DFT results

[r2SCAN] intermetallic Y₅HfRh₆ (space group #71): D(E_F) = 0.52 per eV per atom
[r2SCAN] intermetallic FeRh₄CuAl₂ (space group #123): D(E_F) = 0.39 per eV per atom
[r2SCAN] intermetallic BaAg₂In₅ (space group #71): D(E_F) = 0.33 per eV per atom
[r2SCAN] Zr3TaFe4 (space group P4/mmm): D(E_F) = 0.49 per eV per atom
[r2SCAN] IrSnP (space group P21/c): D(E_F) = 0.29 per eV per atom
[r2SCAN] samarium nickel germanide SmNiGe (space group #62): D(E_F) = 0.72 per eV per atom
[r2SCAN] intermetallic WCr₅Ir₆ (space group #10): D(E_F) = 0.75 per eV per atom
[r2SCAN] lanthanum iridium germanide LaIrGe₂ (space group #63): D(E_F) = 0.45 per eV per atom
[r2SCAN] intermetallic Sr₂PtAu (space group #38): D(E_F) = 0.39 per eV per atom
[r2SCAN] intermetallic TiMo₄Al (space group #12): D(E_F) = 0.77 per eV per atom
[r2SCAN] europium silver antimonide EuAg₄Sb₂ (space group #166): D(E_F) = 0.24 per eV per atom
[r2SCAN] magnesium copper silicide Mg₃CuSi₂ (space group #62): D(E_F) = 0.34 per eV per atom
[r2SCAN] Ba2PtCu6Ga (space group R-3m): D(E_F) = 0.36 per eV per atom
[r2SCAN] intermetallic Zr₂MoCu (space group #225): D(E_F) = 0.69 per eV per atom
[r2SCAN] ScTi2GaC (space group P4/mmm): D(E_F) = 0.56 per eV per atom
[r2SCAN] Nb2FeB2 (space group P4/mbm): D(E_F) = 0.32 per eV per atom